{"compound": "gas-phase dissociative electron attachment e⁻ + SnH3Me → SnH2Me + H⁻", "method": "CCSD(T)//ωB97X-D3(BJ)", "remark": "not checked against measurements", "thermochemical threshold E_th(0 K) [eV]": 2.52}
{"compound": "gas-phase electron-impact dissociative ionization e + As(OH)2 → As(OH)⁺ + OH + 2e", "method": "B2GP-PLYP-D3(BJ)//ωB97X-D3(BJ)", "remark": "not checked against measurements", "thermochemical threshold E_th(0 K) [eV]": 11.87}
{"compound": "dissociative attachment process e + Si(CF3)Cl3 → Cl + Si(CF3)Cl2⁻ in the gas phase", "method": "B2GP-PLYP-D3(BJ)//ωB97X-D3(BJ)", "remark": "not checked against measurements", "thermochemical threshold E_th(0 K) [eV]": 1.68}
{"compound": "gas-phase dissociative ionization e⁻ + Ti(NMe2)(OH)3 → Ti(OH)3 + NMe2⁺ + 2 e⁻", "method": "B2GP-PLYP-D3(BJ)//ωB97X-D3(BJ)", "remark": "not checked against measurements; a ground state's spin is unsure; the ion is taken intact, though it has a lower isomer", "thermochemical threshold E_th(0 K) [eV]": 11.95}
{"compound": "polar dissociation of an isolated GeCl3(NH2) molecule to GeCl2(NH2)⁺ and Cl⁻ by electron impact", "method": "CCSD(T)//ωB97X-D3(BJ)", "remark": "not checked against measurements", "thermochemical threshold E_th(0 K) [eV]": 8.01}
{"compound": "gas-phase dissociative ionization e⁻ + Co(CO)(NO)(NCMe) → Co(CO)(NO)⁺ + MeCN + 2 e⁻", "system": "NCMe: acetonitrile", "method": "ωB97M-V//ωB97X-D3(BJ)", "remark": "not checked against measurements; spin-contaminated", "thermochemical threshold E_th(0 K) [eV]": 8.26}
{"compound": "gas-phase dissociative ionization e⁻ + NtBu → tBu + N⁺ + 2 e⁻", "system": "parent molecule: tert-butylnitrene", "method": "PBE0-D3(BJ)//ωB97X-D3(BJ)", "remark": "not checked against measurements", "thermochemical threshold E_th(0 K) [eV]": 17.80}
{"compound": "gas-phase dissociative ionization e⁻ + MoCp(allyl)(CO)2 → MoCp(CO)2 + allyl⁺ + 2 e⁻", "method": "ωB97M-V//ωB97X-D3(BJ)", "remark": "not checked against measurements", "thermochemical threshold E_th(0 K) [eV]": 11.38}
{"compound": "dissociative ionization of gas-phase RhCl(CO)3 by electron impact to give Rh(CO)3⁺ + Cl + 2e⁻", "method": "r²SCAN-D4//ωB97X-D3(BJ)", "remark": "not checked against measurements", "thermochemical threshold E_th(0 K) [eV]": 11.37}
{"compound": "polar dissociation of an isolated Pt(OH)2 molecule to Pt(OH)⁺ and OH⁻ by electron impact", "method": "CCSD(T)//ωB97X-D3(BJ)", "remark": "not checked against measurements; a ground state's spin is unsure", "thermochemical threshold E_th(0 K) [eV]": 11.00}
{"compound": "gas-phase dissociative electron attachment e⁻ + GaMe3(C2H4) → GaMe2(C2H4) + CH3⁻", "method": "CCSD(T)//ωB97X-D3(BJ)", "remark": "not checked against measurements", "thermochemical threshold E_th(0 K) [eV]": 2.73}
{"compound": "the gas-phase dissociative ionization e⁻ + isoprene → CH2CHC(CH2)2 + H⁺ + 2 e⁻", "system": "parent molecule: 2-methyl-1,3-butadiene", "method": "PBE0-D3(BJ)//ωB97X-D3(BJ)", "thermochemical threshold E_th(0 K) [eV]": 17.30}
{"compound": "gas-phase dissociative electron attachment e⁻ + 4-MeC6H4NH2 → C7H8N (SMILES Cc1ccc([NH])cc1) + H⁻", "system": "parent molecule: 4-methylaniline", "method": "r²SCAN-D4//ωB97X-D3(BJ)", "remark": "not checked against measurements", "thermochemical threshold E_th(0 K) [eV]": 2.96}
{"compound": "gas-phase dissociative electron attachment e⁻ + Sn(NMe2) → Sn⁻ + NMe2", "method": "B2GP-PLYP-D3(BJ)//ωB97X-D3(BJ)", "remark": "not checked against measurements", "thermochemical threshold E_th(0 K) [eV]": 1.49}
{"compound": "the gas-phase dissociative ionization e⁻ + AsH2(SiH3) → AsH(SiH3) + H⁺ + 2 e⁻", "method": "ωB97M-V//ωB97X-D3(BJ)", "remark": "not checked against measurements", "thermochemical threshold E_th(0 K) [eV]": 16.53}
{"compound": "gas-phase electron-impact dissociative ionization W(PF3) + e⁻ → W⁺ + PF3 + 2e⁻", "method": "r²SCAN-D4//ωB97X-D3(BJ)", "remark": "not checked against measurements; a ground state's spin is unsure", "thermochemical threshold E_th(0 K) [eV]": 9.00}